Calculated properties

Compound & Space group & Functional & Incompressibility [GPa] \\
\hline
Sc7GaN8 & Cmmm & DFT-PBEsol & 212 \\